Calculated properties

## CoPt2NiAl4 (#38), Cu on the Pt site (site 2 of 2), (001) biaxial strain ε_∥ = +1.5% (ordered-cell indexing), 25% Cu
PBEsol results
average DOS within approximately ±0.4 eV of the Fermi level: 0.453 states/eV per atom
electron spin polarization in an energy window around E_F: -2.67 %
net μ_spin per cell: 0.595 μB
largest local magnetic moment (spin contribution): 0.267 μB

## vanadium dioxide(R), Nb on the vanadium site, 1-in-8 replacement
LDA results
average DOS within approximately ±0.4 eV of the Fermi level: 0.623 states/eV per atom

## Nb2MoCN2 (#187), In on the Mo site, 1-in-4 replacement
SCAN results
average DOS within approximately ±0.4 eV of the Fermi level: 0.358 states/eV per atom

## SnCuO2 (#99)
PBE+D3(BJ) results
remark: doubtful
average DOS within approximately ±0.4 eV of the Fermi level: 0.397 states/eV per atom

## TaWN2 (Pmm2), neutral Ta vacancy (site 1 of 2), 24-atom cell
PBE results
average DOS within approximately ±0.4 eV of the Fermi level: 0.244 states/eV per atom

## MgZn2-type ScOs2
PBEsol results
average DOS within approximately ±0.4 eV of the Fermi level: 0.894 states/eV per atom

## PdGa2Al2Ge (R3m), neutral Ge-on-Pd antisite, 24-atom cell
PBEsol results
average DOS within approximately ±0.4 eV of the Fermi level: 0.322 states/eV per atom

## LaCoSi (#129), neutral antisite Co on the Si sublattice, simulation box of 24 atoms
r²SCAN results
remark: doubtful: a missing or small moment may come from starting with too little spin, or none
average DOS within approximately ±0.4 eV of the Fermi level: 0.703 states/eV per atom

## Si2CGe (#156), neutral Si vacancy (site 1 of 4), simulation box of 32 atoms
optB88-vdW results
average DOS within approximately ±0.4 eV of the Fermi level: 0.183 states/eV per atom

## Fe (iron) (#139)
PBE results
average DOS within approximately ±0.4 eV of the Fermi level: 1.273 states/eV per atom
largest local magnetic moment (spin contribution): 1.585 μB
observed: Fe (fcc, Fm-3m): ordered moment = 0.7 μB (for Fe, metastable fcc phase)

## OsRu3B8 (#38), Mn on the Ru site (site 2 of 2), 1-in-9 replacement
LDA results
average DOS within approximately ±0.4 eV of the Fermi level: 0.225 states/eV per atom

## InSn4 (#68)
LDA results
average DOS within approximately ±0.4 eV of the Fermi level: 0.534 states/eV per atom

## TaNb2N3 (#187), neutral Ta vacancy, simulation box of 24 atoms
optB88-vdW results
average DOS within approximately ±0.4 eV of the Fermi level: 0.280 states/eV per atom

## Ti2HfCN2 (#139), neutral antisite Ti on the Hf sublattice, simulation box of 30 atoms
r²SCAN results
average DOS within approximately ±0.4 eV of the Fermi level: 0.326 states/eV per atom

## PdSbSe (#198), neutral antisite Pd on the Se sublattice, simulation box of 24 atoms
AM05 results
average DOS within approximately ±0.4 eV of the Fermi level: 0.418 states/eV per atom

## ordered Si0.5Sn0.5 (#8)
LAK results
average DOS within approximately ±0.4 eV of the Fermi level: 0.104 states/eV per atom